Calculated properties

Task: estimate the HSE06 hybrid DFT result for VCe2O2Se2 [C2/m, #12].
Answer: computed minimum vertical gap between the valence and conduction bands 2.13 eV

Q: What does r2SCAN meta-GGA give for Sc2La2Ge2C [I4/mmm, #139]?
A: The R at λ = 450 nm is 37 %, the R at λ = 550 nm is 39 %, the R at λ = 633 nm is 44 % and the R at λ = 650 nm is 46 %.